Compound	System	Functional	Remark	Dopant or impurity segregation energy, bulk Rh substitutional site as zero (negative if trapped) [eV]
Al segregated at the Σ3 (112)[11̄0] symmetric tilt grain boundary in fcc Rh	solute on the Rh site 3.6 Å away from the interface plane, boundary area of 0.71 nm² per solute atom	r²SCAN	this method missed its lab check	-0.02